{"formula": "K3Y2ScS6", "sg": "C2/m", "xc": "r2SCAN+rVV10 shifted to the HSE06 gap", "n(589 nm, E ⊥ ab)": 2.19, "refractive index nb at 589 nm": 2.33, "refractive index along the a axis at 589 nm": 2.33}
{"formula": "BiGaSe3", "sg": "Ama2", "xc": "r2SCAN shifted to the HSE06 gap + SOC", "refractive index along the a axis at 589 nm": 4.31, "refractive index nb at 589 nm": 4.09, "real part of the refractive index for E ∥ c at 589 nm": 3.93}
{"formula": "C12H8S4", "sg": "P-1", "xc": "r2SCAN+rVV10 shifted to the HSE06 gap", "589 nm refractive index along an indicatrix axis inclined at 39° to b": 1.82, "n (λ = 589 nm, E at 15° to a)": 2.07, "refractive index at 589 nm nearly normal to the ab plane": 2.35}
{"formula": "RbPbLaCl6", "sg": "P-31c", "xc": "r2SCAN+rVV10 shifted to the HSE06 gap", "RI at 589 nm (polarization ⊥ c)": 1.76, "real part of the refractive index for E ∥ c at 589 nm": 1.71}
{"formula": "lead diphosphate (Pb2P2O7)", "sg": "P-1", "xc": "r2SCAN shifted to the HSE06 gap + SOC", "refractive index (589 nm, 43° from c)": 1.94, "589 nm refractive index along an indicatrix axis inclined at 16° to b": 1.95, "n (λ = 589 nm, E at 43° to a)": 1.97}
{"formula": "CdMnSnCl6", "sg": "P-31c", "xc": "r2SCAN+U+rVV10 shifted to the HSE06 gap", "RI at 589 nm (polarization ⊥ c)": 2.07, "real part of the refractive index for E ∥ c at 589 nm": 2.06}
{"formula": "Cd2GeP4", "sg": "Pnma", "xc": "r2SCAN shifted to the HSE06 gap", "refractive index along the a axis at 589 nm": 3.81, "refractive index nb at 589 nm": 3.28, "real part of the refractive index for E ∥ c at 589 nm": 3.87}
{"formula": "TaVCo2Sn2", "sg": "Pm", "xc": "r2SCAN shifted to the HSE06 gap", "refractive index nb at 589 nm": 6.87, "refractive index (589 nm, 12° from c)": 7.19, "n (λ = 589 nm, E at 31° to a)": 7.23}
{"formula": "LiBa2Si3", "sg": "Fddd", "xc": "r2SCAN shifted to the HSE06 gap", "refractive index along the a axis at 589 nm": 3.48, "refractive index nb at 589 nm": 3.23, "real part of the refractive index for E ∥ c at 589 nm": 3.54}
{"formula": "huntite-type yttrium aluminium borate", "xc": "r2SCAN shifted to the HSE06 gap", "RI at 589 nm (polarization ⊥ c)": 1.75, "real part of the refractive index for E ∥ c at 589 nm": 1.69, "experimental value": "refractive index 1.7553 (at 1064 nm, in the basal plane), refractive index 1.6869 (at 1064 nm, along c)"}
{"formula": "Cs2VBr2Cl4", "sg": "I4/mmm", "xc": "r2SCAN+U+rVV10 shifted to the HSE06 gap", "RI at 589 nm (polarization ⊥ c)": 2.06, "real part of the refractive index for E ∥ c at 589 nm": 2.18}
{"formula": "AgVOF4", "sg": "P21/c", "xc": "r2SCAN shifted to the HSE06 gap", "refractive index (589 nm, 28° from c)": 1.90, "refractive index nb at 589 nm": 2.01, "n (λ = 589 nm, E at 37° to a)": 2.02}
{"formula": "TbDyCu2O2Se2", "sg": "P4mm", "xc": "r2SCAN shifted to the HSE06 gap", "RI at 589 nm (polarization ⊥ c)": 2.81, "real part of the refractive index for E ∥ c at 589 nm": 2.67}
{"formula": "SrMn4O8", "sg": "C2/m", "xc": "r2SCAN+U shifted to the HSE06 gap", "refractive index (589 nm, 51° from c)": 1.91, "n (λ = 589 nm, E at 13° to a)": 2.18, "refractive index nb at 589 nm": 2.26}
{"formula": "polonium(IV) fluoride (PoF4)", "sg": "I41/amd", "xc": "r2SCAN shifted to the HSE06 gap", "RI at 589 nm (polarization ⊥ c)": 1.83, "real part of the refractive index for E ∥ c at 589 nm": 1.79}
{"formula": "CsNaAsH", "sg": "P3m1", "xc": "r2SCAN+rVV10 shifted to the HSE06 gap", "RI at 589 nm (polarization ⊥ c)": 2.52, "real part of the refractive index for E ∥ c at 589 nm": 2.28}